Simulation summary

formula; case; theory; remark; thermochemical onset at 0 K [eV]
gas-phase dissociative electron attachment e⁻ + 1-C4H8 → CH2CHCH2CH2⁻ + H; parent molecule: 1-butene; B2GP-PLYP-D3(BJ)//ωB97X-D3(BJ); not checked against measurements; 4.16
ZrOI⁻ + I dissociation channel of electron attachment to an isolated ZrOI₂ molecule; -; B2GP-PLYP-D3(BJ)//ωB97X-D3(BJ); "not checked against measurements; includes a large, rough spin-orbit shift"; 2.23
ionizing electron–Hf(SH)₄ collision producing Hf(SH)₃ + SH⁺ + 2e in the gas phase; -; PBE0-D3(BJ)//ωB97X-D3(BJ); not checked against measurements; 14.46
gas-phase dissociative attachment (e + Ru(CO)₄(PH₃) → CO + Ru(CO)₃(PH₃)⁻); -; ωB97M-V//ωB97X-D3(BJ); not checked against measurements; -0.01
gas-phase ion-pair formation e⁻ + NMe2Pr → (CH3)2NCHCH2CH3⁺ + H⁻ + e⁻; parent molecule: N,N-dimethylpropylamine; CCSD(T)//ωB97X-D3(BJ); not checked against measurements; 8.21
neutral loss of NO on electron ionization of gaseous Rh(CO)₃(NO) (products: Rh(CO)₃⁺ + NO + 2 e⁻); -; r2SCAN-D4//ωB97X-D3(BJ); not checked against measurements; 9.66
gas-phase reaction e + WCl₅(NCO) → WCl₄(NCO) + Cl⁺ + 2e; -; PBE0-D3(BJ)//ωB97X-D3(BJ); not checked against measurements; 15.27
CoBr⁻ + O dissociation channel of electron attachment to an isolated CoOBr molecule; -; r2SCAN-D4//ωB97X-D3(BJ); "not checked against measurements; a ground state's spin is unsure"; 3.14
dissociation of an isolated IrCl₂ molecule into IrCl and Cl⁻ upon capture of a free electron; -; B2GP-PLYP-D3(BJ)//ωB97X-D3(BJ); not checked against measurements; 0.40
the gas-phase ion-pair formation e⁻ + GeCl(OH)3 → Ge(OH)3⁺ + Cl⁻ + e⁻; -; r2SCAN-D4//ωB97X-D3(BJ); not checked against measurements; 8.25
the gas-phase ion-pair formation e⁻ + SiH3CH2SiH2Me → SiH3CH2SiHCH3⁺ (rearranged) + H⁻ + e⁻; parent molecule: 1,3-disilabutane; PBE0-D3(BJ)//ωB97X-D3(BJ); not checked against measurements; 9.38
gas-phase dissociative electron attachment e⁻ + Sn(tBu)(NMe2)3 → Sn(NMe2)3⁻ + tBu; -; r2SCAN-D4//ωB97X-D3(BJ); not checked against measurements; -0.40